r²SCAN+rVV10 gives a neutral Ru vacancy defect in Ti₂MoRu [P4/mmm, tetragonal] (32-atom cell, μi = μi(pure element)) an energy of formation of 3.54 eV. PET-OMat-S+D3(BJ) (machine-learned potential) gives a neutral In vacancy defect (site 2 of 3) in ordered In₀.₃₇₅Al₀.₆₂₅P₀.₁₂₅As₀.₈₇₅ [Pm, monoclinic] (32-atom cell, μi = μi(pure element)) an energy of formation of 3.19 eV. rVV10 gives a neutral Te vacancy defect in ordered ZrS₁.₅Te₀.₅ [C2/m, monoclinic] (36-atom cell, μi = μi(pure element)) an energy of formation of 2.01 eV. DFT-LDA gives a neutral Bi vacancy defect (site 1 of 2) in CaBi₂ZrO₆ [R3, rhombohedral] (30-atom cell, μi = μi(pure element)) (remark: doubtful: it includes the strain energy of another functional's geometry) an energy of formation of 5.40 eV. r²SCAN gives a neutral Sr vacancy (9-fold site) in Sr2As [I4/mmm] (30-atom cell, As-rich) (remark: doubtful) an energy of formation of -0.45 eV. GGA-PBEsol predicts that a neutral Al vacancy defect in ordered In₀.₂₅Ga₀.₅Al₀.₂₅As [I4̄2m, tetragonal] (32-atom cell, μi = μi(pure element)) has an energy of formation of 3.38 eV. GGA-PBEsol predicts that a neutral N vacancy in Sr6AuN [C2/m] (32-atom cell, from the pure elements) has an energy of formation of 1.51 eV. MACE-MPA-0 (machine-learned potential) gives a neutral P vacancy defect (site 5 of 7) in In₂Ga₄BP₇ [Cm, monoclinic] (28-atom cell, μi = μi(pure element)) an energy of formation of 0.85 eV. GGA-PBEsol gives a neutral native Y interstitial in Y₈CP₃S₄ [R3̄m, rhombohedral] (32-atom cell, μi = μi(pure element)) an energy of formation of 4.85 eV. MS-PBEl predicts that a neutral Mo vacancy defect (site 1 of 2) in W₃Mo₄ [I4/mmm, tetragonal] (in the molybdenum-rich limit, using a cell of 35 atoms) (remark: doubtful: it includes the strain energy of another functional's geometry) has an energy of formation of 3.53 eV. PET-OMat-S (machine-learned potential) gives a neutral Te vacancy defect (site 7 of 7) in ordered Mg₀.₁₂₅Zn₀.₈₇₅Se₀.₁₂₅Te₀.₈₇₅ [Cm, monoclinic] (32-atom cell, μi = μi(pure element)) an energy of formation of 2.92 eV. HSE predicts that a neutral Ge vacancy defect in Ta₃Ge₂ [P4/mbm, tetragonal] (in the germanium-rich limit, using a cell of 30 atoms) (remark: doubtful: it includes the strain energy of another functional's geometry) has an energy of formation of 1.36 eV. r²SCAN+D3(BJ)-ATM predicts that neutral antisite Te on the Ag sublattice (site 2 of 2) in Rb₂Ag₂ZrSe₂Te₂ [C2, monoclinic] (36-atom cell, μi = μi(pure element)) (remark: doubtful: it includes the strain energy of another functional's geometry) has an energy of formation of 1.52 eV. GGA-PBEsol gives a neutral P vacancy defect (site 4 of 4) in ordered Ga₁.₅Al₀.₅NP [P1, triclinic] (32-atom cell, μi = μi(pure element)) (remark: doubtful: it relaxed to a cell whose proportions differ from the given one's by over 8%) an energy of formation of 2.13 eV. r²SCAN predicts that neutral antisite Fe on the B sublattice (site 1 of 3) in HfFeB₄ [Cmmm, orthorhombic] (24-atom cell, μi = μi(pure element)) has an energy of formation of 3.77 eV. HSE predicts that neutral antisite Y on the Sn sublattice (site 2 of 2) in Y₈Sn₅Bi [I4̄, tetragonal] (28-atom cell, μi = μi(pure element)) (remark: doubtful: it includes the strain energy of another functional's geometry) has an energy of formation of 4.11 eV.